Simulation summary

According to G0W0@ωB97X-D3(BJ)//ωB97X-D3(BJ), gaseous ZrCl3(SMe) (name: trichloro(methanethiolato)zirconium) (remark: not checked against measurements) has a binding energy of occupied level 1 (counted from the highest, with levels of like energy grouped) of 10.0 eV, a binding energy of occupied level 2 (counted from the highest, with levels of like energy grouped) of 10.9 eV, a binding energy of occupied level 3 (counted from the highest, with levels of like energy grouped) of 11.8 eV, a binding energy of occupied level 4 (counted from the highest, with levels of like energy grouped) of 12.1 eV, a binding energy of occupied level 5 (counted from the highest, with levels of like energy grouped) of 12.6 eV and a binding energy of occupied level 6 (counted from the highest, with levels of like energy grouped) of 13.2 eV. At the G0W0@ωB97X-D3(BJ)//ωB97X-D3(BJ) level, gaseous Ru(CO)3(CNMe) (name: tricarbonyl(methyl isocyanide)ruthenium) (remark: not checked against measurements) shows a binding energy of occupied level 1 (counted from the highest, with levels of like energy grouped) of 7.4 eV, a binding energy of occupied level 2 (counted from the highest, with levels of like energy grouped) of 8.3 eV, a binding energy of occupied level 3 (counted from the highest, with levels of like energy grouped) of 9.2 eV, a binding energy of occupied level 4 (counted from the highest, with levels of like energy grouped) of 13.3 eV, a binding energy of occupied level 5 (counted from the highest, with levels of like energy grouped) of 13.4 eV and a binding energy of occupied level 6 (counted from the highest, with levels of like energy grouped) of 13.9 eV. According to G0W0@ωB97X-D3(BJ)//ωB97X-D3(BJ), gaseous Hf(MeCp)Me (name: methyl(methylcyclopentadienyl)hafnium) (remark: not checked against measurements; spin-contaminated) has a binding energy of occupied level 1 (counted from the highest, with levels of like energy grouped) of 6.1 eV, a binding energy of occupied level 2 (counted from the highest, with levels of like energy grouped) of 9.0 eV, a binding energy of occupied level 3 (counted from the highest, with levels of like energy grouped) of 9.2 eV, a binding energy of occupied level 4 (counted from the highest, with levels of like energy grouped) of 12.7 eV, a binding energy of occupied level 5 (counted from the highest, with levels of like energy grouped) of 13.0 eV and a binding energy of occupied level 6 (counted from the highest, with levels of like energy grouped) of 13.0 eV. According to G0W0@ωB97X-D3(BJ)//ωB97X-D3(BJ), gaseous [CuBr]2 (name: copper monobromide dimer) (remark: not checked against measurements) has a binding energy of occupied level 1 (counted from the highest, with levels of like energy grouped) of 9.0 eV, a binding energy of occupied level 2 (counted from the highest, with levels of like energy grouped) of 9.1 eV, a binding energy of occupied level 3 (counted from the highest, with levels of like energy grouped) of 9.5 eV, a binding energy of occupied level 4 (counted from the highest, with levels of like energy grouped) of 10.2 eV, a binding energy of occupied level 5 (counted from the highest, with levels of like energy grouped) of 10.3 eV and a binding energy of occupied level 6 (counted from the highest, with levels of like energy grouped) of 10.3 eV. At the G0W0@ωB97X-D3(BJ)//ωB97X-D3(BJ) level, gaseous AlMe(OH2) (name: aqua(methyl)aluminium) shows a binding energy of occupied level 1 (counted from the highest, with levels of like energy grouped) of 6.9 eV. At the G0W0@ωB97X-D3(BJ)//ωB97X-D3(BJ) level, gaseous SnMe3(SiCl3) (name: trimethyl(trichlorosilyl)tin) shows a binding energy of occupied level 1 (counted from the highest, with levels of like energy grouped) of 9.7 eV. At the G0W0@ωB97X-D3(BJ)//ωB97X-D3(BJ) level, gaseous TiH(NHMe)3 (name: hydridotris(methylamido)titanium) (remark: not checked against measurements) shows a binding energy of occupied level 1 (counted from the highest, with levels of like energy grouped) of 9.0 eV, a binding energy of occupied level 2 (counted from the highest, with levels of like energy grouped) of 9.0 eV, a binding energy of occupied level 3 (counted from the highest, with levels of like energy grouped) of 9.5 eV, a binding energy of occupied level 4 (counted from the highest, with levels of like energy grouped) of 11.8 eV, a binding energy of occupied level 5 (counted from the highest, with levels of like energy grouped) of 11.8 eV and a binding energy of occupied level 6 (counted from the highest, with levels of like energy grouped) of 14.0 eV. At the G0W0@ωB97X-D3(BJ)//ωB97X-D3(BJ) level, gaseous HfClBr3 (name: tribromochlorohafnium) (remark: not checked against measurements) shows a binding energy of occupied level 1 (counted from the highest, with levels of like energy grouped) of 11.2 eV, a binding energy of occupied level 2 (counted from the highest, with levels of like energy grouped) of 11.9 eV, a binding energy of occupied level 3 (counted from the highest, with levels of like energy grouped) of 12.5 eV, a binding energy of occupied level 4 (counted from the highest, with levels of like energy grouped) of 12.8 eV, a binding energy of occupied level 5 (counted from the highest, with levels of like energy grouped) of 13.0 eV and a binding energy of occupied level 6 (counted from the highest, with levels of like energy grouped) of 13.9 eV. According to G0W0@ωB97X-D3(BJ)//ωB97X-D3(BJ), gaseous SeH(OMe) (name: hydrido(methoxo)selenium) has a binding energy of occupied level 1 (counted from the highest, with levels of like energy grouped) of 9.2 eV, a binding energy of occupied level 2 (counted from the highest, with levels of like energy grouped) of 10.9 eV, a binding energy of occupied level 3 (counted from the highest, with levels of like energy grouped) of 12.3 eV, a binding energy of occupied level 4 (counted from the highest, with levels of like energy grouped) of 13.5 eV, a binding energy of occupied level 5 (counted from the highest, with levels of like energy grouped) of 15.6 eV and a binding energy of occupied level 6 (counted from the highest, with levels of like energy grouped) of 16.0 eV. According to G0W0@ωB97X-D3(BJ)//ωB97X-D3(BJ), gaseous Mo(acac) (name: (acetylacetonato)molybdenum) (remark: not checked against measurements; a ground state's spin is unsure) has a binding energy of occupied level 1 (counted from the highest, with levels of like energy grouped) of 5.8 eV, a binding energy of occupied level 2 (counted from the highest, with levels of like energy grouped) of 7.8 eV, a binding energy of occupied level 3 (counted from the highest, with levels of like energy grouped) of 8.1 eV, a binding energy of occupied level 4 (counted from the highest, with levels of like energy grouped) of 9.0 eV, a binding energy of occupied level 5 (counted from the highest, with levels of like energy grouped) of 9.3 eV and a binding energy of occupied level 6 (counted from the highest, with levels of like energy grouped) of 10.2 eV. According to G0W0@ωB97X-D3(BJ)//ωB97X-D3(BJ), gaseous SnCl3(OCH2CF3) (name: trichloro(2,2,2-trifluoroethoxo)tin) has a binding energy of occupied level 1 (counted from the highest, with levels of like energy grouped) of 11.8 eV. At the G0W0@ωB97X-D3(BJ)//ωB97X-D3(BJ) level, gaseous MoH(CO)4 (name: tetracarbonylhydridomolybdenum) (remark: not checked against measurements) shows a binding energy of occupied level 1 (counted from the highest, with levels of like energy grouped) of 7.8 eV, a binding energy of occupied level 2 (counted from the highest, with levels of like energy grouped) of 8.0 eV, a binding energy of occupied level 3 (counted from the highest, with levels of like energy grouped) of 8.3 eV, a binding energy of occupied level 4 (counted from the highest, with levels of like energy grouped) of 8.5 eV, a binding energy of occupied level 5 (counted from the highest, with levels of like energy grouped) of 11.1 eV and a binding energy of occupied level 6 (counted from the highest, with levels of like energy grouped) of 13.7 eV. According to G0W0@ωB97X-D3(BJ)//ωB97X-D3(BJ), gaseous Cu(acac)(PH3) (name: (acetylacetonato)(phosphine)copper) (remark: not checked against measurements) has a binding energy of occupied level 1 (counted from the highest, with levels of like energy grouped) of 7.8 eV, a binding energy of occupied level 2 (counted from the highest, with levels of like energy grouped) of 8.0 eV, a binding energy of occupied level 3 (counted from the highest, with levels of like energy grouped) of 8.6 eV, a binding energy of occupied level 4 (counted from the highest, with levels of like energy grouped) of 9.1 eV, a binding energy of occupied level 5 (counted from the highest, with levels of like energy grouped) of 9.4 eV and a binding energy of occupied level 6 (counted from the highest, with levels of like energy grouped) of 10.1 eV. At the G0W0@ωB97X-D3(BJ)//ωB97X-D3(BJ) level, gaseous LaCl3(NCMe) (name: (acetonitrile)trichlorolanthanum) (remark: not checked against measurements) shows a binding energy of occupied level 1 (counted from the highest, with levels of like energy grouped) of 10.7 eV, a binding energy of occupied level 2 (counted from the highest, with levels of like energy grouped) of 11.0 eV, a binding energy of occupied level 3 (counted from the highest, with levels of like energy grouped) of 11.4 eV, a binding energy of occupied level 4 (counted from the highest, with levels of like energy grouped) of 14.7 eV, a binding energy of occupied level 5 (counted from the highest, with levels of like energy grouped) of 16.4 eV and a binding energy of occupied level 6 (counted from the highest, with levels of like energy grouped) of 17.9 eV. According to G0W0@ωB97X-D3(BJ)//ωB97X-D3(BJ), gaseous Nb(OMe)2 (name: dimethoxoniobium) (remark: not checked against measurements) has a binding energy of occupied level 1 (counted from the highest, with levels of like energy grouped) of 6.9 eV, a binding energy of occupied level 2 (counted from the highest, with levels of like energy grouped) of 7.1 eV, a binding energy of occupied level 3 (counted from the highest, with levels of like energy grouped) of 10.5 eV, a binding energy of occupied level 4 (counted from the highest, with levels of like energy grouped) of 11.2 eV, a binding energy of occupied level 5 (counted from the highest, with levels of like energy grouped) of 14.4 eV and a binding energy of occupied level 6 (counted from the highest, with levels of like energy grouped) of 15.4 eV. At the G0W0@ωB97X-D3(BJ)//ωB97X-D3(BJ) level, gaseous Si2H5(NiPr2) (name: (diisopropylamino)disilane) shows a binding energy of occupied level 1 (counted from the highest, with levels of like energy grouped) of 8.1 eV, a binding energy of occupied level 2 (counted from the highest, with levels of like energy grouped) of 10.7 eV, a binding energy of occupied level 3 (counted from the highest, with levels of like energy grouped) of 11.3 eV, a binding energy of occupied level 4 (counted from the highest, with levels of like energy grouped) of 11.9 eV, a binding energy of occupied level 5 (counted from the highest, with levels of like energy grouped) of 12.0 eV and a binding energy of occupied level 6 (counted from the highest, with levels of like energy grouped) of 12.2 eV. According to G0W0@ωB97X-D3(BJ)//ωB97X-D3(BJ), gaseous WOS2 (name: oxodisulfidotungsten) (remark: not checked against measurements) has a binding energy of occupied level 1 (counted from the highest, with levels of like energy grouped) of 9.4 eV, a binding energy of occupied level 2 (counted from the highest, with levels of like energy grouped) of 10.2 eV, a binding energy of occupied level 3 (counted from the highest, with levels of like energy grouped) of 10.3 eV, a binding energy of occupied level 4 (counted from the highest, with levels of like energy grouped) of 11.3 eV, a binding energy of occupied level 5 (counted from the highest, with levels of like energy grouped) of 11.9 eV and a binding energy of occupied level 6 (counted from the highest, with levels of like energy grouped) of 12.2 eV. At the G0W0@ωB97X-D3(BJ)//ωB97X-D3(BJ) level, gaseous AsFBr2 (name: dibromofluoroarsine) shows a binding energy of occupied level 1 (counted from the highest, with levels of like energy grouped) of 10.6 eV, a binding energy of occupied level 2 (counted from the highest, with levels of like energy grouped) of 10.8 eV, a binding energy of occupied level 3 (counted from the highest, with levels of like energy grouped) of 11.2 eV, a binding energy of occupied level 4 (counted from the highest, with levels of like energy grouped) of 11.7 eV, a binding energy of occupied level 5 (counted from the highest, with levels of like energy grouped) of 12.5 eV and a binding energy of occupied level 6 (counted from the highest, with levels of like energy grouped) of 13.2 eV. According to G0W0@ωB97X-D3(BJ)//ωB97X-D3(BJ), gaseous AlH2(SiMe3) (name: dihydrido(trimethylsilyl)aluminium) has a binding energy of occupied level 1 (counted from the highest, with levels of like energy grouped) of 9.1 eV. At the G0W0@ωB97X-D3(BJ)//ωB97X-D3(BJ) level, gaseous Zr(SiH3)4 (name: tetrakis(silyl)zirconium) (remark: not checked against measurements) shows a binding energy of occupied level 1 (counted from the highest, with levels of like energy grouped) of 9.2 eV, a binding energy of occupied level 2 (counted from the highest, with levels of like energy grouped) of 10.3 eV, a binding energy of occupied level 3 (counted from the highest, with levels of like energy grouped) of 12.5 eV, a binding energy of occupied level 4 (counted from the highest, with levels of like energy grouped) of 17.5 eV and a binding energy of occupied level 5 (counted from the highest, with levels of like energy grouped) of 37.4 eV. At the G0W0@ωB97X-D3(BJ)//ωB97X-D3(BJ) level, gaseous BFCl2 (name: dichlorofluoroborane) shows a binding energy of occupied level 1 (counted from the highest, with levels of like energy grouped) of 12.3 eV, a binding energy of occupied level 2 (counted from the highest, with levels of like energy grouped) of 12.7 eV, a binding energy of occupied level 3 (counted from the highest, with levels of like energy grouped) of 13.3 eV, a binding energy of occupied level 4 (counted from the highest, with levels of like energy grouped) of 13.6 eV, a binding energy of occupied level 5 (counted from the highest, with levels of like energy grouped) of 14.5 eV and a binding energy of occupied level 6 (counted from the highest, with levels of like energy grouped) of 17.0 eV. At the G0W0@ωB97X-D3(BJ)//ωB97X-D3(BJ) level, gaseous CrS2 (name: chromium disulfide) (remark: not checked against measurements; spin-contaminated) shows a binding energy of occupied level 1 (counted from the highest, with levels of like energy grouped) of 8.8 eV, a binding energy of occupied level 2 (counted from the highest, with levels of like energy grouped) of 9.2 eV, a binding energy of occupied level 3 (counted from the highest, with levels of like energy grouped) of 9.8 eV, a binding energy of occupied level 4 (counted from the highest, with levels of like energy grouped) of 10.0 eV, a binding energy of occupied level 5 (counted from the highest, with levels of like energy grouped) of 10.3 eV and a binding energy of occupied level 6 (counted from the highest, with levels of like energy grouped) of 10.5 eV. At the G0W0@ωB97X-D3(BJ)//ωB97X-D3(BJ) level, gaseous InH(OMe)2 (name: hydridodimethoxoindium) shows a binding energy of occupied level 1 (counted from the highest, with levels of like energy grouped) of 9.9 eV. At the G0W0@ωB97X-D3(BJ)//ωB97X-D3(BJ) level, gaseous AsCl3 (name: arsenic trichloride) shows a binding energy of occupied level 1 (counted from the highest, with levels of like energy grouped) of 10.9 eV, a binding energy of occupied level 2 (counted from the highest, with levels of like energy grouped) of 11.9 eV, a binding energy of occupied level 3 (counted from the highest, with levels of like energy grouped) of 12.8 eV, a binding energy of occupied level 4 (counted from the highest, with levels of like energy grouped) of 14.0 eV, a binding energy of occupied level 5 (counted from the highest, with levels of like energy grouped) of 14.8 eV and a binding energy of occupied level 6 (counted from the highest, with levels of like energy grouped) of 19.8 eV. According to G0W0@ωB97X-D3(BJ)//ωB97X-D3(BJ), gaseous CrMe2 (name: dimethylchromium) (remark: not checked against measurements) has a binding energy of occupied level 1 (counted from the highest, with levels of like energy grouped) of 8.2 eV, a binding energy of occupied level 2 (counted from the highest, with levels of like energy grouped) of 8.7 eV, a binding energy of occupied level 3 (counted from the highest, with levels of like energy grouped) of 8.9 eV, a binding energy of occupied level 4 (counted from the highest, with levels of like energy grouped) of 9.0 eV, a binding energy of occupied level 5 (counted from the highest, with levels of like energy grouped) of 9.3 eV and a binding energy of occupied level 6 (counted from the highest, with levels of like energy grouped) of 9.8 eV. According to G0W0@ωB97X-D3(BJ)//ωB97X-D3(BJ), gaseous WS3 (name: tungsten trisulfide) (remark: not checked against measurements) has a binding energy of occupied level 1 (counted from the highest, with levels of like energy grouped) of 8.9 eV, a binding energy of occupied level 2 (counted from the highest, with levels of like energy grouped) of 9.9 eV, a binding energy of occupied level 3 (counted from the highest, with levels of like energy grouped) of 11.0 eV, a binding energy of occupied level 4 (counted from the highest, with levels of like energy grouped) of 11.6 eV, a binding energy of occupied level 5 (counted from the highest, with levels of like energy grouped) of 12.1 eV and a binding energy of occupied level 6 (counted from the highest, with levels of like energy grouped) of 12.1 eV. At the G0W0@ωB97X-D3(BJ)//ωB97X-D3(BJ) level, gaseous allyl (name: allyl radical) (remark: not checked against measurements) shows a binding energy of occupied level 1 (counted from the highest, with levels of like energy grouped) of 8.1 eV, a binding energy of occupied level 2 (counted from the highest, with levels of like energy grouped) of 10.7 eV, a binding energy of occupied level 3 (counted from the highest, with levels of like energy grouped) of 11.8 eV, a binding energy of occupied level 4 (counted from the highest, with levels of like energy grouped) of 13.2 eV, a binding energy of occupied level 5 (counted from the highest, with levels of like energy grouped) of 13.8 eV and a binding energy of occupied level 6 (counted from the highest, with levels of like energy grouped) of 15.2 eV. According to G0W0@ωB97X-D3(BJ)//ωB97X-D3(BJ), gaseous ReO(NMe2) (name: (dimethylamido)oxorhenium) (remark: not checked against measurements) has a binding energy of occupied level 1 (counted from the highest, with levels of like energy grouped) of 7.0 eV, a binding energy of occupied level 2 (counted from the highest, with levels of like energy grouped) of 8.2 eV, a binding energy of occupied level 3 (counted from the highest, with levels of like energy grouped) of 8.3 eV, a binding energy of occupied level 4 (counted from the highest, with levels of like energy grouped) of 8.7 eV, a binding energy of occupied level 5 (counted from the highest, with levels of like energy grouped) of 10.0 eV and a binding energy of occupied level 6 (counted from the highest, with levels of like energy grouped) of 10.5 eV. According to G0W0@ωB97X-D3(BJ)//ωB97X-D3(BJ), gaseous Hf(SiH3)(NMe2)3 (name: tris(dimethylamido)(silyl)hafnium) (remark: not checked against measurements) has a binding energy of occupied level 1 (counted from the highest, with levels of like energy grouped) of 8.3 eV, a binding energy of occupied level 2 (counted from the highest, with levels of like energy grouped) of 8.5 eV, a binding energy of occupied level 3 (counted from the highest, with levels of like energy grouped) of 8.6 eV, a binding energy of occupied level 4 (counted from the highest, with levels of like energy grouped) of 11.2 eV, a binding energy of occupied level 5 (counted from the highest, with levels of like energy grouped) of 11.4 eV and a binding energy of occupied level 6 (counted from the highest, with levels of like energy grouped) of 13.2 eV. At the G0W0@ωB97X-D3(BJ)//ωB97X-D3(BJ) level, gaseous TaCl4(OiPr) (name: tetrachloro(isopropoxo)tantalum) (remark: not checked against measurements) shows a binding energy of occupied level 1 (counted from the highest, with levels of like energy grouped) of 10.8 eV, a binding energy of occupied level 2 (counted from the highest, with levels of like energy grouped) of 11.3 eV, a binding energy of occupied level 3 (counted from the highest, with levels of like energy grouped) of 11.5 eV, a binding energy of occupied level 4 (counted from the highest, with levels of like energy grouped) of 11.8 eV, a binding energy of occupied level 5 (counted from the highest, with levels of like energy grouped) of 12.5 eV and a binding energy of occupied level 6 (counted from the highest, with levels of like energy grouped) of 12.9 eV. According to G0W0@ωB97X-D3(BJ)//ωB97X-D3(BJ), gaseous TiCl3(OSiMe3) (name: trichloro(trimethylsiloxo)titanium) (remark: not checked against measurements) has a binding energy of occupied level 1 (counted from the highest, with levels of like energy grouped) of 11.2 eV, a binding energy of occupied level 2 (counted from the highest, with levels of like energy grouped) of 11.4 eV, a binding energy of occupied level 3 (counted from the highest, with levels of like energy grouped) of 11.8 eV, a binding energy of occupied level 4 (counted from the highest, with levels of like energy grouped) of 12.5 eV, a binding energy of occupied level 5 (counted from the highest, with levels of like energy grouped) of 13.0 eV and a binding energy of occupied level 6 (counted from the highest, with levels of like energy grouped) of 13.4 eV. According to G0W0@ωB97X-D3(BJ)//ωB97X-D3(BJ), gaseous As(SiH3)3 (name: tris(silyl)arsine) has a binding energy of occupied level 1 (counted from the highest, with levels of like energy grouped) of 9.5 eV, a binding energy of occupied level 2 (counted from the highest, with levels of like energy grouped) of 10.4 eV, a binding energy of occupied level 3 (counted from the highest, with levels of like energy grouped) of 12.5 eV, a binding energy of occupied level 4 (counted from the highest, with levels of like energy grouped) of 13.1 eV, a binding energy of occupied level 5 (counted from the highest, with levels of like energy grouped) of 13.4 eV and a binding energy of occupied level 6 (counted from the highest, with levels of like energy grouped) of 16.6 eV.